Computed values

Compound & Symmetry & System & Theory & Remark & Shortest Ga-P bond (at the P core) [Å] & Longest Ga-P bond (at the P core) [Å] & P-P bond length (at the P core) [Å] \\
\hline
GaP & F-43m & 90° Shockley partial, Burgers vector 1/6⟨112⟩, line along ⟨110⟩, glide plane (111), core structure: glide set, with the single-period reconstruction, dipole array with cores 19 Å apart & r2SCAN & not checked against measurements; the cell has little or no gap, so it may not be converged & 2.30 & 2.51 & 2.26 \\